{"formula": "cubic perovskite strontium metasilicate", "xc": "HSE", "calculated band gap [eV]": 4.85}
{"formula": "AsBi3Se3", "sg": "P2_1/m", "case": "neutral vacant selenium site", "xc": "r²SCAN", "M_tot(with vacancy) − M_tot(pristine) [Bohr magnetons]": 0.00}